Calculated properties

[DFT (r2SCAN)] RhIrO₄ (I4₁md), Ir-193 Mossbauer data: Ir isomer shift relative to Ir metal = -0.56 mm/s
[DFT (r2SCAN)] Rh₃IrIn₄ (P4/mmm), Ir-193 Mossbauer data: Ir isomer shift relative to Ir metal = -1.50 mm/s
[DFT (r2SCAN)] CaIr₂Ga₉ (P6/mmm), Ir-193 Mossbauer data: Ir isomer shift relative to Ir metal = 0.28 mm/s
[DFT (r2SCAN)] IrPt2Zn5 (I4/mmm), 193Ir Mössbauer spectrum: Ir isomer shift relative to Ir metal = -0.45 mm/s
[DFT (r2SCAN)] Ti₂Ir₂Au (P4/mbm), Ir-193 Mossbauer data: Ir isomer shift relative to Ir metal = 1.53 mm/s
[DFT (r2SCAN)] Hf2MoIr (P4/mmm), 193Ir Mössbauer spectrum: Ir isomer shift relative to Ir metal = 1.14 mm/s
[DFT (r2SCAN)] BaRhIrGa₂ (I4̄m2), Ir-193 Mossbauer data: Ir isomer shift relative to Ir metal = -0.08 mm/s
[DFT (r2SCAN)] SrCuIrO₆ (C2), Ir-193 Mossbauer data: Ir isomer shift relative to Ir metal = 1.66 mm/s
[DFT (r2SCAN)] CaCd₂IrO₆ (P2₁/c), Ir-193 Mossbauer data: Ir isomer shift relative to Ir metal = 0.93 mm/s
[DFT (r2SCAN)] Ca₂IrPt₃Ga₄ (P4̄m2), Ir-193 Mossbauer data: Ir isomer shift relative to Ir metal = -0.35 mm/s
[DFT (r2SCAN)] TiTaCrIr (F4̄3m), Ir-193 Mossbauer data: Ir isomer shift relative to Ir metal = 1.94 mm/s, Ir quadrupole splitting = 0.00 mm/s
[DFT (r2SCAN)] CaCrIrO6 (P-31c), 193Ir Mössbauer spectrum: Ir isomer shift relative to Ir metal = 0.63 mm/s
[DFT (r2SCAN)] Mg₃MnIr₂ (Fd3̄m), Ir-193 Mossbauer data: Ir isomer shift relative to Ir metal = 0.74 mm/s
[DFT (r2SCAN)] Gd2Ir2Be (Immm), 193Ir Mössbauer spectrum: Ir isomer shift relative to Ir metal = 1.66 mm/s
[DFT (r2SCAN)] La₂FeIr₂ (Immm), Ir-193 Mossbauer data: Ir isomer shift relative to Ir metal = 1.89 mm/s
[DFT (r2SCAN)] BaIrAs₂ (Cmcm), Ir-193 Mossbauer data: Ir isomer shift relative to Ir metal = 0.00 mm/s